Simulation summary

According to HSE, CaCo7F16 (I422) has a mass per unit volume of 4.75 g/cc and an energy above the convex hull of competing phases of 73 meV/atom.
At the r²SCAN level, Ta3W4C3 (P4/nmm) shows a mass per unit volume of 16.68 g/cc, an energy above the convex hull of competing phases of 6 meV/atom, an atomisation energy per atom of 8.27 eV per atom and a N(EF) of 0.32 per eV per atom.